Simulation summary

Formula	Space group	Method	Shortest Fe–Ge distance [angstrom]	Shortest Pd–Ge distance [angstrom]	Shortest La–Ge distance [angstrom]
La3Fe2Pd2Ge4	Immm	r²SCAN	2.47	2.50	3.25